Simulation summary

an optimally tuned hybrid (PBE-based, with a spin-orbit correction) predicts that hexagonal sodium copper sulfide NaCuS in P6₃/mmc has an excess of the minimum direct energy gap over Eg as predicted by the optimally tuned hybrid of 0.00 eV.